Calculated properties

Q: What does TASK give for a complex of one oxygen vacancy and 2 hydrogen atoms near the interface of amorphous SiO₂ with the β-Ga₂O₃(2̄01) substrate (depth 1.0 Å in β-Ga₂O₃ (from interface 1)) (remark: one site in one model; the passivant doesn't stay bonded at the defect; a nearby site is lower; a lower state of another sort isn't counted; includes a wider rearrangement of the stack; its depth differs with its charge; the same calculation in HSE06 missed its lab check)?
A: The (+4/+2) CTL referenced to the VBM of β-Ga₂O₃ is 1.35 eV.

Q: What does r2SCAN give for a single O vacancy in the near-interface region of an amorphous Al₂O₃/(2̄01)-oriented β-Ga₂O₃ structure (site in the amorphous Al₂O₃ film, 3.7 Å off interface 1, CN = 3 (Al)) (remark: one site in one model; one charge is only metastable; a lower structure may be missing; the same calculation in HSE06 missed its lab check)?
A: The (+2/+1) CTL referenced to the VBM of β-Ga₂O₃ is 3.38 eV and the (+2/0) CTL referenced to the VBM of β-Ga₂O₃ is 3.33 eV.